## CrB-type YSi (Cmcm), at 300 K
DFT (r2SCAN) results
100 × F_cubic/F_harmonic at classical thermal displacements: 15
four-phonon percentage of the total scattering rate of heat-carrying phonons: 3
wave-like tunneling share of κ_L in percent: 0.00

## ErPtSb (F-43m), at 600 K
DFT (r2SCAN) results
100 × F_cubic/F_harmonic at classical thermal displacements: 22
four-phonon percentage of the total scattering rate of heat-carrying phonons: 14
wave-like tunneling share of κ_L in percent: 3

## orthorhombic AlAsO4 (No. 65), at 600 kelvin
DFT (r2SCAN) results
100 × F_cubic/F_harmonic at classical thermal displacements: 14
four-phonon percentage of the total scattering rate of heat-carrying phonons: 7
wave-like tunneling share of κ_L in percent: 3

## hexagonal RbScO2 (No. 194), at 300 kelvin
DFT (r2SCAN) results
100 × F_cubic/F_harmonic at classical thermal displacements: 15
four-phonon percentage of the total scattering rate of heat-carrying phonons: 9
wave-like tunneling share of κ_L in percent: 2

## triclinic Cs3MnO3 (No. 2), at 300 kelvin
r²SCAN+U results
100 × F_cubic/F_harmonic at classical thermal displacements: 23
four-phonon percentage of the total scattering rate of heat-carrying phonons: 14
wave-like tunneling share of κ_L in percent: 22

## W (Im-3m), at 300 K
DFT (r2SCAN) results
100 × F_cubic/F_harmonic at classical thermal displacements: 8
four-phonon percentage of the total scattering rate of heat-carrying phonons: 12
wave-like tunneling share of κ_L in percent: 0.00

## tetragonal Ca5Sb3F (No. 140), at 300 kelvin
r²SCAN+rVV10 results
100 × F_cubic/F_harmonic at classical thermal displacements: 18
four-phonon percentage of the total scattering rate of heat-carrying phonons: 12
wave-like tunneling share of κ_L in percent: 17

## trigonal LaScTeO6 (No. 163), at 600 kelvin
DFT (r2SCAN) results
100 × F_cubic/F_harmonic at classical thermal displacements: 20
four-phonon percentage of the total scattering rate of heat-carrying phonons: 8
wave-like tunneling share of κ_L in percent: 14

## monoclinic ordered Hf0.5Zr0.5O2 (No. 14), at 600 kelvin
DFT (r2SCAN) results
100 × F_cubic/F_harmonic at classical thermal displacements: 20
four-phonon percentage of the total scattering rate of heat-carrying phonons: 11
wave-like tunneling share of κ_L in percent: 9

## monoclinic GeSi2S6 (No. 15), at 600 kelvin
DFT (r2SCAN) results
100 × F_cubic/F_harmonic at classical thermal displacements: 23
four-phonon percentage of the total scattering rate of heat-carrying phonons: 28
wave-like tunneling share of κ_L in percent: 20

## monoclinic Zr(PO4)F (No. 15), at 600 kelvin
DFT (r2SCAN) results
100 × F_cubic/F_harmonic at classical thermal displacements: 19
four-phonon percentage of the total scattering rate of heat-carrying phonons: 31
wave-like tunneling share of κ_L in percent: 22

## monoclinic Ba2MgReN4 (No. 11), at 300 kelvin
DFT (r2SCAN) results
100 × F_cubic/F_harmonic at classical thermal displacements: 17
four-phonon percentage of the total scattering rate of heat-carrying phonons: 6
wave-like tunneling share of κ_L in percent: 3

## 1T-PtS2, at 600 kelvin
r²SCAN+rVV10 results
100 × F_cubic/F_harmonic at classical thermal displacements: 17
four-phonon percentage of the total scattering rate of heat-carrying phonons: 8
wave-like tunneling share of κ_L in percent: 0.00

## hexagonal WRu3 (No. 187), at 600 kelvin
DFT (r2SCAN) results
100 × F_cubic/F_harmonic at classical thermal displacements: 19
four-phonon percentage of the total scattering rate of heat-carrying phonons: 15
wave-like tunneling share of κ_L in percent: 1

## cubic Cs3P6N11 (No. 213), at 600 kelvin
DFT (r2SCAN) results
100 × F_cubic/F_harmonic at classical thermal displacements: 16
four-phonon percentage of the total scattering rate of heat-carrying phonons: 8
wave-like tunneling share of κ_L in percent: 36

## Zn2SiO4-III (No. 62), at 300 kelvin
DFT (r2SCAN) results
100 × F_cubic/F_harmonic at classical thermal displacements: 15
four-phonon percentage of the total scattering rate of heat-carrying phonons: 9
wave-like tunneling share of κ_L in percent: 2